{"formula": "a-GaZnO (Ga:Zn = 1:1)", "case": "O atom (bonded to 1 Ga and 3 Zn; 3.34 Å from the defect) at an O vacancy holding one H (charge -1; as H on metal; the missing O was bonded to 2 Ga and 1 Zn; nearest metals Zn at 1.7 Å, Ga at 1.9 Å, Zn at 2.5 Å, Zn at 3.0 Å and Ga at 3.1 Å)", "xc": "DFT (r2SCAN)", "remark": "such values missed their lab check; a learned potential made the glass; metals trap two of the electrons; includes a lasting rearrangement of the glass; the sign means little, as η is near 1", "oxygen-17 quadrupolar coupling C_Q [MHz]": -0.79, "EFG asymmetry parameter η": 0.99}
{"formula": "a-InGaO (In:Ga = 1:2)", "case": "O atom (bonded to 1 In and 2 Ga; 2.81 Å from the defect) at interstitial H (charge -1; as a hydroxyl; nearest metals Ga at 2.4 Å, In at 2.6 Å, Ga at 2.7 Å, Ga at 2.8 Å and Ga at 3.1 Å)", "xc": "DFT (r2SCAN)", "remark": "such values missed their lab check; a learned potential made the glass; metals trap two of the electrons, and in HSE06 such forms are almost never as stable as charge +1; includes a lasting rearrangement of the glass", "oxygen-17 quadrupolar coupling C_Q [MHz]": 4.65, "EFG asymmetry parameter η": 0.57}
{"formula": "amorphous In-Ga-Zn oxide (In:Ga:Zn = 1:2:1)", "case": "O atom (bonded to 1 In, 1 Ga and 2 Zn; to 1 In, 1 Ga and 1 Zn without the defect; 3.98 Å from the defect) at interstitial H (charge +1; as a hydroxyl; nearest metals Ga at 2.5 Å, Ga at 2.5 Å, Zn at 2.9 Å, In at 3.0 Å and In at 3.9 Å)", "xc": "LAK on r2SCAN geometries", "remark": "such values missed their lab check; a learned potential made the glass", "oxygen-17 quadrupolar coupling C_Q [MHz]": -1.93}
{"formula": "amorphous mixed oxide of indium, gallium and zinc in the atomic proportions 2:3:1", "case": "O atom (bonded to 2 Ga and 2 Zn; 2.75 Å from the defect) at an O vacancy (charge +2; the missing O was bonded to 1 In and 2 Ga; nearest metals Ga at 2.2 Å, In at 2.2 Å, Ga at 2.8 Å, Zn at 3.0 Å and In at 3.1 Å)", "xc": "LAK on r2SCAN geometries", "remark": "such values missed their lab check; a learned potential made the glass", "oxygen-17 quadrupolar coupling C_Q [MHz]": -2.39}
{"formula": "amorphous In-Zn oxide (In:Zn = 5:1)", "case": "O atom (bonded to 1 In and 3 Zn; 3.23 Å from the defect) at interstitial H (charge +1; as a hydroxyl; nearest metals Zn at 2.4 Å, In at 2.7 Å, In at 2.8 Å, In at 3.0 Å and In at 3.5 Å)", "xc": "DFT (r2SCAN)", "remark": "such values missed their lab check; a learned potential made the glass", "oxygen-17 quadrupolar coupling C_Q [MHz]": -2.21, "EFG asymmetry parameter η": 0.01}
{"formula": "amorphous mixed oxide of indium, gallium and zinc in the atomic proportions 2:1:3", "case": "O atom (bonded to 1 In, 1 Ga and 2 Zn; 3.03 Å from the defect) at an O vacancy holding two H (charge 0; as two H on metals; the missing O was bonded to 2 In and 2 Zn; nearest metals In at 2.2 Å, In at 2.2 Å, Zn at 2.4 Å, Zn at 3.1 Å and Zn at 3.1 Å)", "xc": "LAK on r2SCAN geometries", "remark": "such values missed their lab check; a learned potential made the glass", "oxygen-17 quadrupolar coupling C_Q [MHz]": 2.14}
{"formula": "amorphous mixed oxide of indium, gallium and zinc in the atomic proportions 3:1:1", "case": "O atom (bonded to 3 In at 2.11 to 2.13 Å), defect-free, quenched sample 8", "xc": "LAK on r2SCAN geometries", "remark": "such values missed their lab check; a learned potential made the glass", "oxygen-17 quadrupolar coupling C_Q [MHz]": 4.43}
{"formula": "amorphous mixed oxide of indium, gallium and zinc in the atomic proportions 3:2:1", "case": "O atom (bonded to 1 In and 2 Ga; 2.64 Å from the defect) at an O vacancy with one H 2.4 Å away (charge -1; as H on metal; the missing O was bonded to 1 In, 1 Ga and 2 Zn; the metals nearest to the vacant site are In at 1.7 Å, In at 1.9 Å, Ga at 2.5 Å, In at 2.5 Å and In at 3.4 Å)", "xc": "LAK on r2SCAN geometries", "remark": "such values missed their lab check; a learned potential made the glass; it may ionize in a larger cell; metals trap two of the electrons, and in HSE06 such forms are almost never as stable as charge +1", "oxygen-17 quadrupolar coupling C_Q [MHz]": -5.73}
{"formula": "a-InGaO (In:Ga = 3:1)", "case": "O atom (bonded to 4 In at 2.14 to 2.25 Å), defect-free, quenched sample 6", "xc": "r2SCAN with semicore states", "remark": "such values missed their lab check; a learned potential made the glass", "oxygen-17 quadrupolar coupling C_Q [MHz]": -1.96}
{"formula": "amorphous mixed oxide of indium, gallium and zinc in the atomic proportions 2:1:2", "case": "O atom (bonded to 1 In and 3 Zn; 3.93 Å from the defect) at an O vacancy (charge +2; the missing O was bonded to 1 In, 1 Ga and 2 Zn; nearest metals Ga at 2.1 Å, Zn at 2.4 Å, In at 2.6 Å, Zn at 2.8 Å and In at 3.1 Å)", "xc": "HSE06 on r2SCAN geometries", "remark": "such values missed their lab check; a learned potential made the glass; includes a lasting rearrangement of the glass", "oxygen-17 quadrupolar coupling C_Q [MHz]": -1.82}
{"formula": "amorphous In-Zn oxide (In:Zn = 2:1)", "case": "O atom (neighbours In at 2.09 Å (which has 5 O), In at 2.16 Å (5 O), In at 2.23 Å (5 O), In at 2.25 Å (6 O); 2.48 Å from the defect) at an O vacancy holding one H (charge +1; as H on metal; the missing O was bonded to 3 In and 1 Zn; nearest metals Zn at 2.0 Å, In at 2.1 Å, In at 2.2 Å, In at 2.8 Å and In at 3.5 Å)", "xc": "LAK on r2SCAN geometries", "remark": "such values missed their lab check; a learned potential made the glass", "oxygen-17 quadrupolar coupling C_Q [MHz]": -1.75, "EFG asymmetry parameter η": 0.61}
{"formula": "a-GaZnO (Ga:Zn = 5:1)", "case": "O atom (bonded to 3 Ga at 1.83 to 1.93 Å) (the higher in coupling of 2 such), defect-free, quenched sample 8", "xc": "r2SCAN with semicore states", "remark": "such values missed their lab check; a learned potential made the glass", "oxygen-17 quadrupolar coupling C_Q [MHz]": 5.62}
{"formula": "amorphous In-Ga oxide (In:Ga = 2:1)", "case": "O atom (neighbours Ga at 1.93 Å (which has 5 O), In at 2.08 Å (5 O), Ga at 2.21 Å (4 O), In at 2.40 Å (6 O); 3.01 Å from the defect) at interstitial H (charge -1; as H on metal; nearest metals Ga at 1.6 Å, In at 2.1 Å, Ga at 3.0 Å, Ga at 3.1 Å and Ga at 3.4 Å)", "xc": "HSE06 on r2SCAN geometries", "remark": "such values missed their lab check; a learned potential made the glass; usually not the lowest form at this charge; the sign means little, as η is near 1", "oxygen-17 quadrupolar coupling C_Q [MHz]": -2.71, "EFG asymmetry parameter η": 0.90}
{"formula": "amorphous Ga-Zn oxide (Ga:Zn = 2:1)", "case": "O atom (bonded to 2 Ga; 3.54 Å from the defect) at an O vacancy holding two H (charge +2; as one H on metal and a hydroxyl; the missing O was bonded to 2 Ga and 1 Zn; nearest metals Ga at 1.8 Å, Ga at 1.9 Å, Zn at 3.2 Å, Ga at 3.4 Å and Ga at 3.5 Å)", "xc": "DFT (r2SCAN)", "remark": "such values missed their lab check; a learned potential made the glass", "oxygen-17 quadrupolar coupling C_Q [MHz]": -4.84, "EFG asymmetry parameter η": 0.88}
{"formula": "a-InZnO (In:Zn = 1:1)", "case": "O atom (bonded to 3 In; 3.56 Å from the defect) at an O vacancy (charge 0; the missing O was bonded to 3 In and 1 Zn; nearest metals Zn at 1.6 Å, In at 2.0 Å, In at 2.0 Å, In at 2.9 Å and In at 3.1 Å)", "xc": "HSE06 on r2SCAN geometries", "remark": "such values missed their lab check; a learned potential made the glass", "oxygen-17 quadrupolar coupling C_Q [MHz]": 5.94}
{"formula": "amorphous In-Ga oxide (In:Ga = 1:5)", "case": "O atom (bonded to 1 In and 2 Ga; 3.10 Å from the defect) at an O vacancy (charge 0; the missing O was bonded to 3 Ga; nearest metals Ga at 1.7 Å, Ga at 2.2 Å, Ga at 2.2 Å, Ga at 3.4 Å and Ga at 3.5 Å)", "xc": "LAK on r2SCAN geometries", "remark": "such values missed their lab check; a learned potential made the glass; includes a lasting rearrangement of the glass", "oxygen-17 quadrupolar coupling C_Q [MHz]": 3.31}
{"formula": "a-GaZnO (Ga:Zn = 1:5)", "case": "O atom (bonded to 4 Zn at 1.91 to 2.08 Å), defect-free, quenched sample 7", "xc": "r2SCAN with semicore states", "remark": "such values missed their lab check; a learned potential made the glass", "oxygen-17 quadrupolar coupling C_Q [MHz]": -1.63}
{"formula": "a-InZnO (In:Zn = 1:2)", "case": "O atom (bonded to 2 In and 2 Zn; to 2 In and 3 Zn without the defect; 2.87 Å from the defect) at an O vacancy holding two H (charge 0; as two H on metals; the missing O was bonded to 2 In and 2 Zn; nearest metals In at 2.1 Å, Zn at 2.2 Å, Zn at 2.4 Å, In at 2.8 Å and Zn at 3.0 Å)", "xc": "LAK on r2SCAN geometries", "remark": "such values missed their lab check; a learned potential made the glass; includes a lasting rearrangement of the glass", "oxygen-17 quadrupolar coupling C_Q [MHz]": 1.49}
{"formula": "a-InZnO (In:Zn = 1:5)", "case": "O atom (bonded to 2 In and 2 Zn; 2.68 Å from the defect) at interstitial H (charge +1; as a hydroxyl; nearest metals Zn at 2.2 Å, Zn at 2.3 Å, Zn at 2.4 Å, Zn at 2.5 Å and Zn at 2.6 Å)", "xc": "LAK on r2SCAN geometries", "remark": "such values missed their lab check; a learned potential made the glass", "oxygen-17 quadrupolar coupling C_Q [MHz]": -2.73}
{"formula": "a-InZnO (In:Zn = 1:3)", "case": "O atom (bonded to 2 In and 2 Zn; 3.90 Å from the defect) (the higher in coupling of 2 such) at an O vacancy with one H 4.1 Å away (charge -1; as H on metal; the missing O was bonded to 1 In and 3 Zn; the metals nearest to the vacant site are In at 1.4 Å, Zn at 1.8 Å, Zn at 2.1 Å, Zn at 2.7 Å and Zn at 3.3 Å)", "xc": "HSE06 on r2SCAN geometries", "remark": "such values missed their lab check; a learned potential made the glass; it may ionize in a larger cell; metals trap two of the electrons, and in HSE06 such forms are almost never as stable as charge +1", "oxygen-17 quadrupolar coupling C_Q [MHz]": 2.22}
{"formula": "low-density a-InGaZnO₄ (ρ = 4.75 g/cm³)", "case": "O atom (bonded to 2 In and 1 Ga; 3.86 Å from the defect) at an O vacancy (charge +2; the missing O was bonded to 2 In and 1 Ga; nearest metals Ga at 2.1 Å, In at 2.3 Å, In at 3.2 Å, In at 3.2 Å and Zn at 4.0 Å)", "xc": "HSE06 on r2SCAN geometries", "remark": "such values missed their lab check; a learned potential made the glass; includes a lasting rearrangement of the glass", "oxygen-17 quadrupolar coupling C_Q [MHz]": 4.05}
{"formula": "amorphous mixed oxide of indium, gallium and zinc in the atomic proportions 5:1:3", "case": "O atom (bonded to 2 In and 1 Zn; to 3 In and 1 Zn without the defect; 3.34 Å from the defect) at interstitial H (charge +1; as a hydroxyl; nearest metals In at 2.5 Å, Ga at 2.5 Å, Zn at 2.9 Å, In at 2.9 Å and In at 3.1 Å)", "xc": "LAK on r2SCAN geometries", "remark": "such values missed their lab check; a learned potential made the glass; includes a lasting rearrangement of the glass", "oxygen-17 quadrupolar coupling C_Q [MHz]": 4.48}
{"formula": "a-InGaO (In:Ga = 1:1)", "case": "O atom (bonded to 5 In; 3.56 Å from the defect) at an O vacancy (charge 0; the missing O was bonded to 3 In and 1 Ga; nearest metals Ga at 1.6 Å, In at 2.1 Å, In at 2.3 Å, In at 2.6 Å and In at 3.2 Å)", "xc": "HSE06 on r2SCAN geometries", "remark": "such values missed their lab check; a learned potential made the glass", "oxygen-17 quadrupolar coupling C_Q [MHz]": 2.02}
{"formula": "amorphous mixed oxide of indium, gallium and zinc in the atomic proportions 1:4:1", "case": "O atom (bonded to 1 In and 2 Ga; 3.80 Å from the defect) at an O vacancy holding one H (charge +1; as H on metal; the missing O was bonded to 1 In, 1 Ga and 1 Zn; nearest metals Ga at 1.9 Å, In at 2.1 Å, Zn at 2.2 Å, Ga at 3.5 Å and Zn at 3.6 Å)", "xc": "LAK on r2SCAN geometries", "remark": "such values missed their lab check; a learned potential made the glass", "oxygen-17 quadrupolar coupling C_Q [MHz]": 4.35}